First-principles data

When La2Y2PtCu3 [Pmm2] (Pmm2 order with 25% unlike pairs) is calculated with r2SCAN, the lattice parameter a is 3.848 Å, the b-axis length is 4.510 Å, the lattice parameter c is 10.82 Å, the ρ is 7.442 g cm⁻³ and the mean nearest-neighbor separation is 2.854 Å.

When trigonal Co2NiAg3 [P3m1] (+2% (0001) biaxial strain, out-of-plane dimension fixed) is calculated with r2SCAN, the net magnetic moment μ is 0.75 μ_B/atom.

We ran HISS on tetragonal Ta4W5 [I4/mmm] and found that its calculated bandgap is 0.00 eV.

When tetragonal Li2MnSiSe4 [I-42m] (+2.25% (001) biaxial strain, out-of-plane dimension fixed) is calculated with r2SCAN, the maximum spin magnetic moment on a single atom is 4.436 μB, the strain energy E_s is 6.805 meV atom⁻¹ and the average in-plane stress (tensile positive) is 2.048 GPa.